rhombohedral Se₃SiTe₄Y₈ (space group R3̄m, no. 166) was studied in r²SCAN+rVV10, where its K_0 equals 72 GPa.